First-principles data

## BiSnCs (space group P6<sub>3</sub>mc)
DFT-r2SCAN results
magnetic moment: 0.00 μ_B/atom

## normal spinel magnesium orthostannate
DFT-r2SCAN results
mean atomic volume: 11.2 A^3/atom

## lanthanum platinum borocarbide (space group I4/mmm)
DFT-r2SCAN results
incompressibility: 201 GPa

## Pd<sub>3</sub>TeO<sub>6</sub> (space group C2/m), temperature: 900, bands: hse06, carriers: electrons, doping: 19
strained cells' levels (r²SCAN, without spin-orbit coupling) results
conduction-band deformation potential: 7.8 eV

## TcMo<sub>2</sub> (space group I4/mmm)
linear response in r²SCAN results
electron-phonon coupling parameter λ<sub>el</sub>-ph: 1.20

## InLiSeS (space group R3m)
DFT-r2SCAN results
high-frequency dielectric constant ε<sub>∞</sub> (r2SCAN): 6.70

## SiSF8 (space group R3)
r²SCAN+rVV10 results
formation energy: -2.54 eV/atom

## LaAsS<sub>3</sub> (space group Pna2<sub>1</sub>)
r²SCANh results
total (electronic + ionic) dielectric constant: 18.1

## lanthanum orthoniobate (space group P2/c)
r²SCAN, quasi-harmonic to first order results
α<sub>c</sub> (300 K, r²SCAN): 9.8 ×10⁻⁶ K⁻¹
measured: LaNbO4 (monoclinic fergusonite-type, C2/c): linear thermal expansion coefficient 14 10⁻⁶/K (average below the monoclinic-tetragonal transition)

## Cu<sub>2</sub>SiF<sub>8</sub> (space group C2/m)
r²SCAN+U+rVV10 results
remark: without LO-TO splitting
top zone-centre optical mode: 721 cm^-1

## GdAlSiO (space group R-3m)
DFT-HSE06 results
computed minimum vertical gap between the valence and conduction bands: 0.31 eV

## MgSi2As2Br2 (space group R-3m)
r²SCAN+rVV10 results
modulus of rigidity: 20 GPa
Young's modulus E: 48 GPa

## Ni<sub>3</sub>Fe<sub>7</sub> (space group C2/m)
DFT-r2SCAN results
formation energy: -0.04 eV/atom

## Al<sub>4</sub>Si<sub>3</sub>O<sub>12</sub> (space group I-42d)
DFT-HSE06 results
computed band gap E<sub>g</sub>: 7.50 eV

## BeZr<sub>3</sub>B<sub>5</sub> (space group P2/m)
DFT-r2SCAN results
formation energy: -0.94 eV/atom

## TlCsGe<sub>2</sub>Te<sub>4</sub> (space group P2<sub>1</sub>/c)
r²SCAN+rVV10 results
magnetic moment: 0.00 μ_B/atom

## Be<sub>3</sub>ZnTe<sub>4</sub> (space group I-42m)
DFT-HSE06 results
computed band gap E<sub>g</sub>: 2.73 eV

## Mg2Mo3O8 (space group P63mc), (0001) surface
DFT-r2SCAN results
remark: may be polar
surface energy σ: 1.33 J m-2

## PbPtO3 (space group R-3)
r²SCAN+rVV10 results
incompressibility: 47 GPa

## Al<sub>2</sub>MgGeN<sub>4</sub> (space group Pmn2<sub>1</sub>)
r²SCAN, for one domain at 0 K results
absolute c-axis piezoelectric strain coefficient d<sub>33</sub>: 5.1 pC/N

## Re<sub>5</sub>NbTe<sub>8</sub> (space group P1)
r²SCAN+rVV10 results
mean atomic volume: 25.4 A^3/atom

## Ag3PTe4 (space group Pmn21)
r²SCAN+rVV10 with independent particles and HSE06's gap results
variation of the optical absorption onset with polarisation: 0.36 eV
ion-clamped dielectric constant within the independent-particle approximation (IPA): 11.45
theoretical maximum solar cell efficiency for a film 500 nm thick: 19.4 %
α at λ = 589 nm: 20.59 per μm

## AcRh3O6 (space group C2/m)
DFT-r2SCAN results
modulus of rigidity: 60 GPa
Young's modulus E: 157 GPa

## Ru<sub>2</sub>Ca<sub>2</sub>O<sub>7</sub> (space group P2<sub>1</sub>)
DFT-r2SCAN results
incompressibility: 138 GPa